orthorhombic AgTlS [Cmcm, orthorhombic] / r2SCAN / density: 7.28 g/cm³ / energy above competing phases: 46 meV/atom / cohesive energy: 2.89 eV/atom
hexagonal WAcLuO6 [P6322, hexagonal] / r2SCAN / density: 8.27 g/cm³ / cohesive energy: 6.87 eV/atom
B2 LuAu [Pm-3m] / PBE / density: 13.99 g/cm³ / energy above competing phases: -79 meV/atom / cohesive energy: 4.47 eV/atom / states at Fermi level: 0.49 per eV per atom
tetragonal Li4K2Te3 [P4/nmm, tetragonal] / r2SCAN / density: 3.26 g/cm³ / energy above competing phases: 5 meV/atom / cohesive energy: 2.89 eV/atom
rhombohedral NiK2H7 [R-3m, rhombohedral] / PBE / density: 1.80 g/cm³ / cohesive energy: 2.42 eV/atom
Mn4Pt3ThO12 [Im-3] / r2SCAN / density: 9.62 g/cm³ / energy above competing phases: 113 meV/atom / cohesive energy: 5.32 eV/atom / states at Fermi level: 0.32 per eV per atom
tetragonal ZrSiTe [P4/nmm, tetragonal] / optB86b-vdW / density: 6.34 g/cm³ / energy above competing phases: -49 meV/atom / states at Fermi level: 0.13 per eV per atom [experimental value: density 6.309 g/cm³ (tetragonal, X-ray density from lattice parameters)]
tetragonal ZrNaKF6 [P4/nmm, tetragonal] / r2SCAN / density: 2.86 g/cm³ / cohesive energy: 5.08 eV/atom
GdNiZn [P-62m] / PBE / density: 8.49 g/cm³ / energy above competing phases: -18 meV/atom / cohesive energy: 3.62 eV/atom / states at Fermi level: 0.81 per eV per atom
cubic Be2RhCo [Fm-3m, cubic] / PBEsol / density: 7.86 g/cm³ / states at Fermi level: 0.76 per eV per atom
Sr2ZnSb2 [Ibam] / r²SCAN+rVV10 / density: 5.11 g/cm³ / cohesive energy: 3.25 eV/atom
RbCrS2 [R-3m] / r2SCAN / density: 3.87 g/cm³ / energy above competing phases: -27 meV/atom / cohesive energy: 3.75 eV/atom
cubic InTh [P213, cubic] / PBEsol / density: 10.04 g/cm³ / states at Fermi level: 1.38 per eV per atom
rhombohedral CoLiCl3 [R3c, rhombohedral] / r²SCAN+U+rVV10 / density: 3.06 g/cm³ / energy above competing phases: 36 meV/atom
Ir2S3 [Pbcn], no spin / r2SCAN / density: 10.10 g/cm³ / cohesive energy: 5.13 eV/atom [experimental value: Ir2S3 (Pbcn): cohesive energy 5.06 eV per atom; Ir2S3 (orthorhombic, Pbcn): density 10.2 g/cm³ (298 K)]
rhombohedral MgLuNaSe3 [R3m, rhombohedral] / r²SCAN+rVV10 / density: 5.12 g/cm³ / energy above competing phases: 29 meV/atom / cohesive energy: 4.36 eV/atom